When intermetallic SrNi₂Ir in Pmmn is calculated with r²SCAN, the interband ε2 (3 eV) is 11 and the interband ε2 (5 eV) is 4.9.
When intermetallic Sr₄CuGa₃ in Pmm2 is calculated with r²SCAN, the interband ε2 (3 eV) is 6.2 and the interband ε2 (5 eV) is 4.0.